Calculated properties

Task: estimate the rev-vdW-DF2 on r²SCAN+rVV10 geometries result for the reaction Si-Si + HF → Si-F + H-Si of one molecule with one Si-Si bond in SiOₓ glass (x = 1.75, simulated as Si40O70) (at one 2.32 Å bond picked as typical, with the attacked Si bonded to 3 O and 1 Si, and the leaving Si to 2 O and 2 Si at angles of 106°, 106° and 117° to the bond) (remark: the same calculation in r2SCAN+rVV10 missed its lab check on reaction energies; the glass is a bond-switching model).
Answer: reaction energy relative to the gas-phase molecule and the pristine glass (negative = exothermic) -0.49 eV

Task: estimate the ωB97M-V/SMD//B3LYP-D4 result for Ge–H bond cleavage by F⁻ in the germanium cluster model GeH(GeH3)2–H in aqueous solution (1 further explicit water, etchant at 1 mol/L, direct path with no adduct) (remark: this method missed its lab check; with so few waters the separated reactants lie too high, so the etchant seems too reactive; ωB97M-V's barriers for Ge and SiGe are far above those from measured etch rates).
Answer: Gibbs energy of activation at 25 °C taken as the largest increase from the reactants or any preceding minimum 149.4 kJ/mol, lg(k/s⁻¹) per bond from Eyring theory at 25 °C and c(etchant) = 1 mol/L -13.4 and dilute-limit log k at 25 °C (k = second-order Eyring rate constant per bond in M⁻¹ s⁻¹) -13.4